Computed values

AbA AbA-stacked WSSe bilayer with the lower layer ordered S-W-Se and the upper layer Se-W-S, from the bottom, at +2% biaxial strain, sites lettered from the bottom, anions in capitals by r2SCAN+rVV10 (remark: not checked against measurements) -> energy relative to AbA BcB stacking 66.87 meV per unit cell, interlayer distance between facing atomic planes 3.894 angstrom
hexagonal gallium nitride, nearest-neighbor Be_Ga–F_i pair, charge 0, atom: Be with 1 F at 1.62 Å and 3 N at 1.72 to 1.79 Å, part of the defect by HSE06 ΔSCF on r2SCAN geometries (remark: such values missed their lab check, which had only other elements) -> Be 1s binding energy minus that of beryllium substituting for gallium in charge state -1 0.83 eV
the aqueous oxidation of the Si-Ge bond of SiH(GeH3)(OH)-GeH3 (a cluster model of SiGe) by H2O2 with HCl, 3 further explicit waters, etchant at 1 mol/L, its parts already together, multistep oxidation by PBE0-D3(BJ)/SMD//B3LYP-D4 (remark: this method missed its lab check; ωB97M-V's barriers for Ge and SiGe are far above those from measured etch rates) -> overall free-energy barrier ΔG‡ (25 °C, largest climb from the reactants or any earlier minimum) 81.4 kJ mol⁻¹, log10 k (Eyring, per bond, k in s⁻¹, 25 °C, 1 M preassociated etchant) -1.5
rutile tin dioxide in P4_2/mnm, tetragonal, nearest-neighbor Ga_Sn–Ta_Sn pair, charge +1, spin 1/2, about Cs symmetry by DD-PBE0 on HSE06 geometries -> integrated spin density summed over all Ga sites -0.01 electrons, integrated spin density summed over all O sites 1.02 electrons, integrated spin density summed over all Sn sites -0.01 electrons, integrated spin density summed over all Ta sites 0.00 electrons